Calculated properties

Crystal	Symmetry	Method	Remark	E_form [eV per atom]
PbHg4Se5	No. 119	PET-OMAD-S+D3(BJ) (machine-learned potential)	-	-0.13
stannite Ag2CoSnS4	-	HSE06	not the ground state	-0.48
WNb2S2Se4	No. 156	PBEsol	doubtful: it includes the strain energy of another functional's geometry	-0.73
Sr2Ca2As2S	I4/mmm	LDA	-	-1.38
Li4CuNCl2	No. 71	PBEsol	-	-1.08
CuAuSn	No. 139	AM05	-	-0.13
ScNb2B4	Immm	HSE06	-	-0.92
Sn4SSe2Te	No. 160	SOGGA11	-	-0.39
Sr4Mg2Sb3As	Cm	r2SCAN+rVV10	doubtful: it includes the strain energy of another functional's geometry	-1.15
CaCuGa2Si	Imm2	PET-OMat-S (machine-learned potential)	-	-0.35
AlB2-type BaGa2	-	LDA	-	-0.56
LuZr2N3	No. 164	optB88-vdW	-	-2.25
Cs4Au2SbAs	Amm2	LDA	-	-0.57
KAuSe	Cmcm	r²SCAN	-	-0.85
TaPt2Ni	I-4m2	HSE06	-	-0.71
AlGe	No. 8	HSE06	-	0.09
Zr2N2Se	No. 164	HSE06	doubtful: it includes the strain energy of another functional's geometry	-1.83
AgAs2F12	No. 2	PET-MAD-S 1.6 (machine-learned potential)	doubtful: it includes the strain energy of another functional's geometry	-2.06
CaPdH2	No. 166	r²SCAN	-	-0.54
GaAsSSe3	No. 1	optB88-vdW	-	-0.24
W2CuPt	No. 47	MACE-MPA-0 (machine-learned potential)	-	0.07
Fe6GaGe	No. 123	r²SCAN	-	-0.10
Hf3Zr5Al4	No. 8	BEEF-vdW	-	-0.22
Ti5Al2	No. 12	HSE06	-	-0.27